According to HSE06 hybrid DFT, an O vacancy plus added SH near the interface between amorphous SiO2 and the amorphous InGaZnO4 beneath it (at a depth of 0.8 Å in amorphous InGaZnO4 from interface 1) (remark: one site in one model; a lower structure may be missing; the passivant doesn't stay bonded at the defect; includes a wider rearrangement of the stack; not checked against measurements) has a SH binding energy (positive = bound) vs. the free radical, charge state +2 before and after of 1.73 eV and an E_b(SH) (free-radical reference, E_F = E_CBM of a-InGaZnO4, positive if bound) of 3.27 eV.